First-principles data

Compound; Space group; Method; net magnetization [Bohr magnetons per atom]
tetragonal Hg8 Pd1 V3; P4/mmm, no. 123; optB88-vdW; 0.79
tetragonal F3 Fe1 K1; P4/mmm, no. 123; LDA (VWN); 0.00